Simulation summary

Task: estimate the DFT-r2SCAN result for an O atom (neighbours Ga at 1.86 Å (which has 4 O), In at 2.13 Å (4 O), In at 2.19 Å (5 O); 1.49 Å from the defect) at an O vacancy (charge +2; the missing O was bonded to 2 In and 1 Ga; nearest metals Ga at 1.8 Å, In at 2.4 Å, In at 2.6 Å, Zn at 3.2 Å and In at 3.5 Å) in amorphous In-Ga-Zn oxide (In:Ga:Zn = 5:1:6) (remark: such values missed their lab check; a learned potential made the glass).
Answer: quadrupole coupling C_Q of ¹⁷O 5.88 MHz and field-gradient asymmetry η 0.30

Task: estimate the DFT-r2SCAN result for migration of the Rh interstitial in Nb (columbium) (Im$\bar{3}$m) (remark: this method missed its lab check).
Answer: energy of the highest saddle above the substitutional guest 3.33 eV

Task: estimate the LDA on r2SCAN+rVV10 geometries result for a Wulff-shaped particle of α-PbO2-type (Pbcn) TiO2 (with H2O at Δμ = -1.0 eV (relative to the free molecule, 0 K), neglecting all but bulk and surface energies) (remark: the same calculation in r2SCAN+rVV10 missed its lab check; probably wrong, as the bulk phases come out in the wrong order).
Answer: equivalent sphere diameter above which it is more stable than the rutile (P42/mnm) phase (at that phase's density) 4.9 nm

Q: What does r2SCAN+rVV10 give for the reaction B-O + CH3OH → B-OCH3 + H-O of one molecule with one B-O bond in borophosphosilicate glass with three B and two P to 14 Si (modelled as Si28B6P4O75) (at one 1.36 Å bond picked as typical, with the attacked B bonded to 3 O, and the leaving O to 1 B and 1 Si at an angle of 139° to the bond) (remark: this method missed its lab check on reaction energies; the glass is a bond-switching model)?
A: The free energy of reaction (each gas at 1 bar, 25 °C) is 0.51 eV, the free energy of reaction (each gas at 1 bar, 400 °C) is 1.23 eV and the free energy of reaction (each gas at 1 bar, 900 °C) is 2.15 eV.

Q: What does PBEsol on HSE06 geometries give for substitutional Pd (Pd$_{\mathrm{C}}$) in C (carbon) (Fd$\bar{3}$m) (charge -1, spin 3/2, about Td symmetry, nucleus: Pd with 12 C at 1.87 to 2.58 Å, part of the defect and with the most spin)?
A: The net spin on the atom (in its Voronoi cell) is 0.793 electrons.

Q: What does PBE0-D3(BJ)/SMD//B3LYP-D4 give for the H$_{3}$PO$_{4}$/H$_{3}$O⁺ etching step on Si(OH)$_{2}$-O in the Si(OH)$_{2}$O(SiH$_{2}$O)$_{4}$ ring model of SiO$_{2}$, cleaving its Si-O bond in water (reactants plus 3 explicit H2O, preformed etchant complex conc. 1 M, associative mechanism) (remark: this method missed its lab check)?
A: The Gibbs energy barrier at 25 °C (largest rise from the reactants or any minimum reached first) is 65.5 kJ/mol and the log10 of the Eyring rate per bond in s⁻¹ (25 °C, 1 mol/L of preassociated etchant) is 1.3.

Q: What does r2SCAN on r2SCAN+rVV10 geometries give for a vacuum-separated ZrO$_{2}$ ($\bar{1}$11) slab containing 6 cation layers and constructed from the monoclinic structure (space group P21/c) (bare, 1 Nb_Zr + 1 N_O per 44 Å² cell, dopants in the second cation layer) (remark: not checked against measurements)?
A: The solution energy (taking up monoclinic NbON and giving off monoclinic ZrO2) is 0.383 eV per Nb and the change on doping in the vacuum-level step (face near the dopants minus far face) is 0.13 eV.

Task: estimate the RPBE//r2SCAN+rVV10 result for the reaction O-H* + O-Cu(acac)* → (O)2Cu* + Hacac (later ligand exchange; following O-H* + Cu(acac)2 → O-Cu(acac)* + Hacac; the grafted Cu is bonded to one O and one OH of the surface) on OH-terminated amorphous SiO$_{2}$ (4.1 OH/nm²) (1.45 nm² supercell) (remark: r2SCAN+rVV10 missed its lab check on barriers; may be largely strain; one patch of a glass that a learned potential made).
Answer: activation barrier 0.84 eV, reverse barrier (from the adsorbed products) 0.05 eV and overall barrier (largest rise from any state to a later one, desorption included) 1.11 eV

Q: What does rev-vdW-DF2 give for the band of the antisymmetric Si-N stretch of NH2 bonded to two Si (one mode per cell) at the reacting site before the step N-MoCl4* + NH3 → N-MoCl3(NH2)* + HCl (earlier: MoCl5 binds at N-H and loses Cl as HCl; one surface proton had also moved) on β-Si$_{3}$N$_{4}$(0001) functionalized with NH$_{2}$ at 6.0/nm² and NH at 6.0/nm² (1.5 nm² surface cell) (remark: such values missed their lab check in r2SCAN+rVV10; less sure, as it couples to atoms that were held)?
A: The harmonic wavenumber is 699 cm-1.

Q: What does DFT-r2SCAN give for an O atom (bonded to 2 In and 1 Ga; 3.02 Å from the defect) at an O vacancy holding one H (charge -1; as H on metal; the missing O was bonded to 3 Ga; nearest metals Ga at 2.0 Å, Ga at 2.0 Å, Ga at 2.6 Å, In at 3.2 Å and Ga at 3.3 Å) in amorphous oxide of In and Ga in the atomic ratio 1:2 (remark: not checked against measurements; a learned potential made the glass; metals trap two of the electrons, and in HSE06 such forms are almost never as stable as charge +1; without the cell's charged background, about 0.2 eV higher per unit of positive charge; with the core hole its sign may differ)?
A: The initial-state O 1s binding-energy shift (relative to its element's mean in the defect-free film) is -0.60 eV and the initial-state O 1s binding-energy shift (relative to the same atom without the defect) is -0.02 eV.

Q: What does r2SCAN on HSE06 geometries give for a Hf-for-La substitution complexed with a vacant O site (Hf$_{\mathrm{La}}$–Va$_{\mathrm{O}}$) in A-lanthanum sesquioxide (charge 0, spin 1/2, on the O site with 4 La at a mean 2.39 Å, about Cs symmetry, nucleus: La with 7 O at 2.36 to 2.70 Å, 3.76 Å from the atom with the most spin) (remark: hardly checked against measurements for such a metal; this charge is never the stable one; the orbital term is left out, and may be large; the isotropic part lacks core polarization)?
A: The isotropic ¹³⁹La hyperfine coupling a is 12.3 MHz and the axial ¹³⁹La hyperfine coupling b (A∥ = a + 2b) is 1.93 MHz.

Q: What does BEEF-vdW on rev-vdW-DF2 geometries give for an ordered monolayer of the thiol C6HF5S (R-SH → RS* + ½ H2, R = pentafluorophenyl) on bare Ni(111) (3.21 molecules per nm², 2 per cell) (remark: not checked against measurements; uncertain by about 0.2 μB)?
A: The change in the ferromagnetic slab's spin moment on coating is -0.6 μB per molecule.

Q: What does PBE0-D3(BJ)//ωB97X-D3(BJ) give for the vapor-phase ligand metathesis of TaHBr$_{4}$ with BH$_{3}$ giving TaH$_{2}$Br$_{3}$ and BH$_{2}$Br (remark: not checked against measurements)?
A: The reaction enthalpy at 298 K is 51.7 kJ/mol.

Q: What does RPBE on r2SCAN geometries give for Ta at an W site in a-Ru$_{46}$W$_{28}$N$_{26}$ (averaged over sites) (remark: not checked against measurements; a learned potential made the glass; only 2 sites gave a value)?
A: The substitution energy (against bulk Ta and bulk W) is -1.25 eV.

Q: What does a mean-field microkinetic model on rev-vdW-DF2 (worse than guessing on published processes) give for thermally driven ALD of platinum on platinum (111) with Pt(C5H7O2)2, O$_{3}$ and H$_{2}$ dosed in that order (doses: 10 Pa for 2 s then 100 Pa for 10 s then 100 Pa for 10 s, with 5 s purges, acac: acetylacetonate) (remark: this model missed its lab check; the model has no sink for the precursor's carbon, so any that stays limits growth; the precursor may go on decomposing, so the real window may end far lower; the film may be impure)?
A: The lowest temperature of the ALD window (scanned from 50 to 400 °C) is 50 °C.

Q: What does DD-r2SCAN give for Au on Si's site next to interstitial O in diamond cubic Si (Fd-3m) (in its lowest form at each charge)?
A: The relaxation volume (charge -1, Fermi level at the valence band top) is 13.0 Å³, the relaxation volume (charge -1, Fermi level at the conduction band bottom) is 15.7 Å³, the slope of the formation energy with tensile biaxial strain in the (001) plane (charge -1, Fermi level at the valence band top, minimum over orientations) is -140 meV/%, the slope of the formation energy with tensile biaxial strain in the (001) plane (charge -1, Fermi level at the valence band top, maximum over orientations) is -24 meV/%, the slope of the formation energy with tensile strain under uniaxial stress along [110] (charge -1, Fermi level at the valence band top, minimum over orientations) is -132 meV/% and the slope of the formation energy with tensile strain under uniaxial stress along [110] (charge -1, Fermi level at the valence band top, maximum over orientations) is 31 meV/%.

Q: What does r2SCAN on r2SCAN+rVV10 geometries give for a C atom (in C8H17Cu2N2; bonded to 2 N and C) of the adsorbed product of the step O-H* + [Cu(iPr-amd)]2 → O-Cu2(iPr-amd)* + HiPr-amd (iPr-amd = N,N'-diisopropylacetamidinato) on hydroxylated α-Al$_{2}$O$_{3}$(0001) surface with 15.3 bridging OH groups per nm² (adsorbed at an areal density of 0.73/nm²) (remark: the product may have lower forms; less sure, as electrons probably drifted into a level that the hole pulls down)?
A: The Bader charge of C (with the core hole, counting its charge) is -0.19 e and the adsorbate's gain of Bader electrons with the core hole (which overstates the charge transfer) is 0.16.

Task: estimate the CCSD(T)//ωB97X-D3(BJ) result for the gas-phase dissociative electron attachment e⁻ + NbMe5 → NbMe4 + CH3⁻ (remark: not checked against measurements).
Answer: thermochemical threshold energy at 0 K 1.95 eV

Q: What does ωB97M-V/SMD//B3LYP-D4 with no outer waters give for the reaction [Cu(H$_{2}$O)$_{6}$]²⁺ + C$_{5}$HF$_{6}$O$_{2}$⁻ ⇌ [Cu(C$_{5}$HF$_{6}$O$_{2}$)(H$_{2}$O)$_{4}$]⁺ + 2 H$_{2}$O in aqueous solution (ligand, in any protonation state: hexafluoroacetylacetonate) (remark: this method missed its lab check; the method's mean absolute error on like measurements is 9.3 log units)?
A: The log10 of the binding constant at 25 °C is 8.7 and the standard Gibbs energy of reaction at 25 °C is -49.5 kJ/mol.

Task: estimate the r2SCAN on r2SCAN+rVV10 geometries result for 2H-MoSe2 (P63/mmc) with V on 4.17% of the Mo sites (6.7×10²⁰ cm⁻³) (bulk layered crystal, periodic array of neutral dopants, at the undoped r2SCAN+rVV10 lattice, no spin-orbit coupling) (remark: the same calculation in HSE06 missed its lab check).
Answer: optical effective mass (undoped host with as many holes in rigid bands) 1.00 m_e and unscreened plasma energy (undoped host with as many holes in rigid bands) 0.963 eV

Task: estimate the ωB97X-D3(BJ) result for gaseous VH(OEt)3⁺ (triplet, rearranged, cation of: triethoxohydridovanadium).
Answer: Hirshfeld charge on the V atom 0.58 e and Hirshfeld spin population on the V atom 1.96

Task: estimate the HSE06 on r2SCAN geometries result for a Zn atom (bonded to 5 O; to 4 O without the defect; 2.28 Å from the defect) at interstitial H (charge -1; as a hydroxyl; nearest metals Zn at 2.3 Å, Zn at 2.5 Å, Zn at 2.5 Å, Zn at 2.5 Å and In at 2.8 Å) in amorphous oxide of In and Zn in the atomic ratio 1:5 (remark: such values missed their lab check; a learned potential made the glass; it may ionize in a larger cell; metals trap two of the electrons, and in HSE06 such forms are almost never as stable as charge +1; includes a lasting rearrangement of the glass).
Answer: quadrupole coupling C_Q of ⁶⁷Zn -19.1 MHz

Q: What does transition-state theory on RPBE with r2SCAN+rVV10's prefactor give for an isolated Ni adatom at the B-type step (triangular microfacet) on Au(111) (remark: the same calculation in r2SCAN+rVV10 missed its lab check on barriers; the adatom is metastable, as it's lower once it enters or rearranges the surface; the prefactor is assumed, and may be tenfold off; only a scale, as the barrier is under 3 kT)?
A: The rate per path of descending the step by exchange (250 °C) is 1e+11 s⁻¹ and the rate per path of descending the step by exchange (400 °C) is 1.9e+11 s⁻¹.

Task: estimate the PBEsol at r2SCAN's lattice result for a B-for-Al substitution complexed with an O-for-N substitution (B$_{\mathrm{Al}}$–O$_{\mathrm{N}}$) in wurtzite aluminium nitride (P6$_{3}$mc) (charge 0, Cs symmetry, local vibrational mode: the only one, mostly of atoms other than the defect's B and O, in a phonon gap) (remark: its lab check passed, but had no case like this).
Answer: harmonic wavenumber 583 cm-1